We ran TASK on N replacing O near the interface of SiO2 on the polar GaN surfaces (interface 2, GaN (000-1) (N face)/amorphous SiO2, d = 1.2 Å into the SiO2, site bonded to 2 Si atoms) (remark: one site in one model; shallow levels aren't counted; includes a wider rearrangement of the stack) and found that its stable charge state at the VBM of GaN is 2 e and its charge state with the lowest formation energy for EF at the CBM of GaN is -1 e.
We ran r²SCAN on the recoil ejection of F from the surface of hydroxylated monoclinic HfO2(-111) surface (terminal OH 2.3 nm⁻², bridging OH 2.3 nm⁻²) after OH-to-F substitution of 3.1 nm⁻² (T = 0 K, cell area A = 1.31 nm², outward recoil ⊥ surface, F bound to 2 substrate Hf atoms, height −1.11 Å relative to the topmost atom) (remark: on a coarse k-mesh that may miss the band edges) and found that its calculated slab Eg before the momentum kick is 4.91 eV.
We ran DD-r2SCAN on interstitial O in monoclinic ZrO2 [P21/c] (net spin 0 μB at charge +2 and 1 μB at charge +1) (remark: a lower electronic state was found; one charge is never the lowest (negative U); such values missed their lab check) and found that its reorganisation energy λ for q = +2, starting at the q = +1 equilibrium geometry is 1.74 eV, its Huang-Rhys parameter for charge state +2, from the relaxed geometry of charge state +1 is 27, its energy of the effective phonon mode at charge +2, 1D configuration coordinate for the +2/+1 transition is 61 meV, its reorganisation energy λ for q = +1, starting at the q = +2 equilibrium geometry is 3.99 eV, its Huang-Rhys parameter for charge state +1, from the relaxed geometry of charge state +2 is 120 and its energy of the effective phonon mode at charge +1, 1D configuration coordinate for the +2/+1 transition is 31 meV.
When an O atom (bonded to 2 In and 2 Zn; 3.35 Å from the defect) at an O vacancy with one H 2.6 Å away (charge -1; as H on metal; the missing O was bonded to 2 In and 1 Zn; the metals nearest to the vacant site are Zn at 1.7 Å, In at 1.7 Å, In at 1.9 Å, In at 3.2 Å and Zn at 3.7 Å) in amorphous In-Zn-O with In:Zn = 1:2 is calculated with r²SCAN (remark: not checked against measurements; a learned potential made the glass; metals trap two of the electrons, and in HSE06 such forms are almost never as stable as charge +1; without the cell's charged background, about 0.2 eV higher per unit of positive charge; with the core hole its sign may differ), the initial-state O 1s binding energy relative to the average for oxygen in the defect-free film is 0.29 eV and the O 1s binding energy shift without final-state effects, relative to the same atom in the absence of the defect is 0.19 eV.